DFT results

At the scalar-relativistic r2SCAN level, the boron–mercury neutral-atom pair in isolation (lowest electronic state found, relative to the separate atoms) (remark: not checked against measurements) shows an interaction energy at a separation of 0.2 Å of 6352.0 eV, an interaction energy at a separation of 0.25 Å of 3926.9 eV, an interaction energy at a separation of 0.3 Å of 2586.0 eV, an interaction energy at a separation of 0.35 Å of 1758.4 eV, an interaction energy at a separation of 0.4 Å of 1229.9 eV and an interaction energy at a separation of 0.45 Å of 886.1 eV.
According to HSE06 ΔSCF on r2SCAN+rVV10 geometries, a C atom (bonded to 3 H and C) of intact adsorbed BuNH2 on HfO2(-111) (monoclinic, hydroxylated, 2.3 terminal OH nm⁻² + 2.3 bridging OH nm⁻²) (coverage 0.76 per nm²) (remark: its lab check passed, but had no case like this) has a C 1s binding energy (referenced to the vacuum level of the adsorbate-free surface, calibrated to one measured line) of 290.16 eV.
At the r2SCAN+rVV10 on rev-vdW-DF2 geometries level, an ordered monolayer of the thiol C4H10S (R-SH → RS* + ½ H2, R = butyl) on clean copper (100) surface (3.94 molecules per nm², 1 per cell) (remark: this kind of calculation missed its lab check; without the metal adatoms that real thiolates bind; such changes were mostly too negative) shows a ΔΦ of -1.67 eV.
At the HSE06 on r2SCAN geometries level, an O atom (bonded to 2 In and 1 Ga; 2.83 Å from the defect) at interstitial H (charge -1; as H on metal; nearest metals In at 1.8 Å, In at 2.0 Å, Ga at 2.1 Å, In at 2.6 Å and In at 3.5 Å) in a-InGaZnO (In:Ga:Zn = 4:2:3) (remark: such values missed their lab check; a learned potential made the glass; usually not the lowest form at this charge) shows a ¹⁷O NMR quadrupolar coupling parameter C_Q of 4.53 MHz.
At the optB88-vdW//rev-vdW-DF2 level, PF2 adsorbed on Si-terminated IrSi(011) (axes b < a < c) (remark: the same calculation in rev-vdW-DF2 missed its lab check) shows a formation energy taking HF(g), PH3(g) and H2(g) as reference states of -2.29 eV.
According to LDA, a bilayer van der Waals heterostructure of SnSe2 on HfSe2 with parallel AbC AbC stacking (sites lettered from the bottom, anions in capitals, strained to a common lattice) (remark: not checked against measurements) has an interlayer distance between facing atomic planes of 2.860 angstrom, a ΔV (top vacuum − bottom vacuum) of -67.7 mV, a rigid-layer shear mode frequency of 16.2 cm^-1 and a wavenumber of the rigid-layer breathing mode of 30.7 cm^-1.
At the PBEsol ΔSCF on r2SCAN+rVV10 geometries level, a Si atom (bonded to 3 Cl and Si, and to Si of the surface) of intact adsorbed Si2Cl6 on p(2×2) asymmetric-dimer reconstruction of clean Si(100) (coverage 0.85 per nm²) (remark: its lab check passed, but had no case like this; at best metastable, as a reacted form is lower) shows a Si 2p3/2 binding energy (referenced to the vacuum level of the adsorbate-free surface, calibrated to one measured line) of 106.64 eV and a Si 2p3/2 chemical shift referenced to the substrate's own Si 2p3/2 line of 2.30 eV.
According to r2SCAN, O_i in RhAl in Pm-3m (most stable site, O next to 2 Al) has a shortest oxygen-aluminum distance of 1.72 angstrom and a separation of the oxygen atom from the closest ideal O-neighboring aluminum lattice site of 1.49 angstrom.